Computed values

DFT-HSE06 gives trigonal barium iron zinc fluoride (BaFeZnF6) [P312, No. 149] (remark: without LO-TO splitting) a highest zone-center phonon frequency of 420 cm⁻¹.